When a C atom (in C6O6W; bonded to O and W; C-O 1.15 Å, C-W 2.05 Å; one of 4 alike) of reacted W(CO)6 (turned into C6H2NO6W (with NH2 from the slab, on Hf)) on aminated monoclinic HfO2(001), with 3.8 bridging NH2 and 3.8 bridging OH per nm² (coverage 0.95 per nm²) is calculated with r2SCAN ΔSCF on r2SCAN+rVV10 geometries (remark: its lab check passed, but had no case like this; the surface is metastable, as it has a lower form; other products may be lower), the core-level C 1s binding energy (from the vacuum level of the adsorbate-free surface, calibrated to one measured line) is 291.27 eV.